DFT results

Na on Mg's site in BaMgBiF in P4/nmm was studied in the study of a defect (r²SCAN+rVV10, against HSE06's band edges), where its defect's formation energy in mid-gap, under the growth that favours it equals 0.21 eV.

A carbon substitutional on nitrogen (CN) in zincblende BN was studied in the study of a defect (r²SCAN, against HSE06's band edges, with one trapped carrier's self-interaction removed), where its defect's formation energy in mid-gap, under the growth that favours it equals 0.76 eV.

Within the study of a defect (r²SCAN+rVV10, against HSE06's band edges), a nitrogen interstitial defect (N$_{\mathrm{i}}$) in rhombohedral ordered Sn$_{0.125}$Ge$_{0.875}$Te in R3m, no. 160 is found to have a defect's formation energy in mid-gap, under the growth that favours it of 2.34 eV and an interstitial's formation energy in mid-gap, from its element of 1.31 eV.

Within the study of a defect (r²SCAN, against HSE06's band edges), a nickel substitutional on bismuth (NiBi) in orthorhombic Bi$_3$NbO$_7$ in C222$_1$, no. 20 is found to have a defect's formation energy in mid-gap, under the growth that favours it of 1.02 eV.